crystal & symmetry & system & functional & result \\
\hline
VW4Ge2Si8 & Fmm2, #42 & neutral antisite vanadium on the germanium sublattice, 45-atom simulation cell, with respect to the elemental phases & DFT (r2SCAN) & formation enthalpy 0.59 eV \\
In6SSe8 & Cm, #8 & neutral missing indium atom (site 2 of 6), 45 atoms/cell & rVV10 & average DOS within approximately ±0.4 eV of the Fermi level 0.170 states/eV per atom \\